First-principles data

Within GGA-PBEsol, Hg3SnSeTe3 (P4/mmm, no. 123) is found to have a volume of 27 Å^3/atom.
BeAg2GeS4 (I-4, no. 82) was studied in mBEEF, where its electron effective mass m* equals 0.26 mₑ.